First-principles data

Within PET-OMat-S (machine-learned potential), a gallium atom occupying a zinc lattice site in AlZn2Pd3Zr3 (space group #8) (1 in 12) is found to have a substitution energy of -0.53 eV.
A tin atom occupying a titanium lattice site in HfGa2-type Al2Ti (1 in 8) was studied in optB88-vdW (remark: doubtful: it includes the strain energy of another functional's geometry), where its substitution energy equals 3.05 eV.